{"formula": "HfZrSe4", "case": "2D sheet, biaxially strained in plane by +1%", "xc": "DFT (PBE)", "remark": "doubtful", "electron effective mass [electron masses]": 0.32}
{"formula": "orthorhombic Ge2N2O", "sg": "Cmc2_1", "case": "(100) in-plane biaxial strain of -1.2%", "xc": "DFT (PBEsol)", "electron effective mass [electron masses]": 0.32}